Simulation summary

HSE06 on r²SCAN geometries run on amorphous indium gallium zinc oxide with an atomic ratio of In:Ga:Zn = 1:1:4, In atom (bonded to 6 O; 4.00 Å from the defect) at an O vacancy (charge +2; the missing O was bonded to 1 In and 3 Zn; nearest metals Zn at 1.9 Å, Zn at 2.1 Å, In at 2.2 Å, Zn at 2.5 Å and Zn at 3.6 Å) (remark: such values missed their lab check, which had only other elements; a learned potential made the glass) finished: quadrupole coupling C_Q of ¹¹⁵In = -137 MHz
HSE06 on r²SCAN geometries run on amorphous InGaZnO₄, In atom (neighbours O at 2.10, 2.11, 2.24 and 2.42 Å; nearest metal Zn at 2.99 Å; 2.18 Å from the defect) with the most spin in its sphere at an O vacancy (charge +1; the missing O was bonded to 2 In, 1 Ga and 1 Zn; nearest metals Zn at 2.2 Å, In at 2.2 Å, In at 2.4 Å, Ga at 2.8 Å and Zn at 3.2 Å) (remark: not checked against measurements; a learned potential made the glass; it may ionize in a larger cell; this method's Ga and In couplings were 30 to 70% too small in two measured radicals; the isotropic part lacks core polarization; this form is never the stable one in HSE06) finished: isotropic ¹¹⁵In hyperfine coupling = 3538 MHz, principal ¹¹⁵In hyperfine value (smallest in size) = 3472 MHz, principal ¹¹⁵In hyperfine value (middle in size) = 3475 MHz, principal ¹¹⁵In hyperfine value (largest in size) = 3666 MHz